Calculated properties

formula, symmetry, method, result
Nb1 Re2 Ta2, "I4/mmm, tetragonal", r²SCAN, crystal density 16.59 g/cm3; atomisation energy per atom 7.89 eV/atom; total density of states (TDOS) at EF 0.256 per eV per atom
Ge2 Si1 Sn1, "I-42d, tetragonal", PBEsol, crystal density 4.95 g/cm3; E_hull (compound itself excluded from the hull) 42 meV atom⁻¹